triclinic KLi6NaO8Pb2 in P1
functional: LDA
remark: doubtful: it includes the strain energy of another functional's geometry
formation energy referenced to the P-1 phases of KLi3PbO4 and NaLi3PbO4: 14.51 meV/atom